At the r2SCAN meta-GGA level, NpP [Fm-3m] shows a density of states within about 0.4 eV of the Fermi level of 1.305 states/eV per atom, a spin polarisation near the Fermi level of 81.19 % and a largest spin moment on one atom of 3.407 μB. Measurements on it find an ordered moment of 1.8 μB (NaCl type, for Np, smaller of two moments in 3+3- structure).

At the HISS level, the (100) surface of MgZn5O6 [C2/m] (19.1 Å film) shows a computed smallest direct gap of 3.630 eV.

According to LDA+U, the YBiV$_2$O$_8$(100) surface [I$\bar{4}$m2] (10.8 Å film) has an ionization potential of 7.55 eV.

At the PBEsol+DMFT level, the ScPd$_2$In$_2$(0001) surface [P$\bar{3}$m1] (5.5 Å film) shows a computed band gap of 0.00 eV.

At the DFT (PBEsol) level, the Fe$_2$Pt$_3$Al(010) surface [Cmmm] (17.5 Å film) shows a mean distance to the nearest neighbour of 2.602 Å, a distance between the film's outermost nuclei of 15.72 Å and a shortest distance between two atoms of 2.540 Å.

At the HSE06 hybrid DFT level, the Hf$_2$Co$_3$Ge(10$\bar{1}$0) surface [P6$_3$/mmc] (4.3 Å film) shows a density of states within about 0.2 eV of the Fermi level of 0.588 states/eV per atom.

At the BEEF-vdW level, Bi at the Sn position (BiSn) (site 2 of 2) in Sn$_3$Te$_4$ [R$\bar{3}$m] (1 in 12) shows a density of states within about 0.4 eV of the Fermi level of 0.499 states/eV per atom.

At the r2SCAN meta-GGA level, a neutral Zn monovacancy (VZn) in Ca$_2$ZnNSb [P4/mmm] (30-atom cell) shows a density of states within about 0.4 eV of the Fermi level of 0.227 states/eV per atom.

At the HLE17 level, the AgAsS(001) surface [Pnma] (5.9 Å film) (remark: doubtful) shows a work function of 5.59 eV.

According to DFT-LDA, the Ni$_2$Cu$_3$Al$_3$(10$\bar{1}$0) surface [P$\bar{6}$2m] (16.8 Å film) has a work function of 4.84 eV.

According to TM, a neutral F monovacancy (VF) in sodium hexafluoroiridate(IV) [P$\bar{3}$1m] (27-atom cell, from the pure elements) (remark: doubtful: it includes the strain energy of another functional's geometry) has a formation energy of 4.13 eV.

According to DFT (PBEsol), a neutral Ti monovacancy (v$_{Ti}$) (next to 8 Si, 2 Ti and 2 V) in ordered Zr$_{0.5}$Ti$_{1.5}$VSi$_3$ [Pm] (24-atom cell) has a density of states within about 0.4 eV of the Fermi level of 0.677 states/eV per atom.

At the DFT (PBEsol) level, neutral Ni on the Cu site (NiCu) (next to 12 Cu, 1 La and 1 Ni) in LaNiCu$_{11}$ [P$\bar{1}$] (26-atom cell, from the pure elements) shows a formation energy of 0.01 eV.

At the r2SCAN+D3(BJ)-ATM level, the (100) surface of LaS2 [Pnma] (12.1 Å film) shows a computed smallest direct gap of 1.331 eV.

According to r2SCAN+rVV10, Pt at the Ir position (PtIr) in iridium dioxide [P4$_2$/mnm] (1 in 8) has a density of states within about 0.4 eV of the Fermi level of 0.453 states/eV per atom.

At the r2SCAN meta-GGA level, a (100)-oriented slab of V$_4$Rh$_5$ (about 8 Å thick ({110} on the underlying cubic axes)) shows a work function of 4.27 eV.

At the SOGGA level, LaAl2Ge2 [P-3m1] shows a density of states within about 0.4 eV of the Fermi level of 0.371 states/eV per atom.

At the BEEF-vdW level, Zr$_3$GaO [Cmcm] shows a density of states within about 0.4 eV of the Fermi level of 0.591 states/eV per atom.

According to HISS, the ordered InP$_{0.5}$As$_{0.25}$Sb$_{0.25}$(11$\bar{2}$0) surface [P3m1] (4.3 Å film) has a computed smallest direct gap of 2.569 eV.

At the DFT (PBEsol) level, the V$_2$FeNiSn$_2$(110) surface [I$\bar{4}$2d] (4.1 Å film) shows a surface energy of 1.88 J/m2.

At the HSE06 hybrid DFT level, the NbRu$_2$NiAl$_2$(010) surface [Amm2] (4.2 Å film) shows a work function of 4.55 eV.

At the r2SCAN meta-GGA level, the Zr$_3$RhGa$_5$(10$\bar{1}$0) surface [P$\bar{6}$2m] (17.2 Å film) shows a density of states within about 0.2 eV of the Fermi level of 0.299 states/eV per atom.

According to DFT (PBEsol), the Y$_4$ScAg$_5$(110) surface [P4/mmm] (9.9 Å film) has a density of states within about 0.2 eV of the Fermi level of 0.971 states/eV per atom.

According to HSE06 hybrid DFT, the CoCuIn$_3$(11$\bar{2}$0) surface [P3m1] (8.8 Å film) has a density of states within about 0.2 eV of the Fermi level of 0.395 states/eV per atom.